Calculated properties

Calculations on monoclinic cesium platinum oxide (Cs₄PtO₄) [C2/m] with SevenNet-0 (machine-learned potential) yield an enthalpy of formation of -1.09 eV atom⁻¹.
Calculations on Hg3PdGa2Al3 [P-62m] with PBEsol yield an enthalpy of formation of -0.09 eV atom⁻¹.
Calculations on Mg6SiGe3 [Cm] with r2SCAN yield an enthalpy of formation of -0.13 eV atom⁻¹.
Calculations on LiMnBiO [Pmma] with BEEF-vdW yield an enthalpy of formation of -1.01 eV atom⁻¹.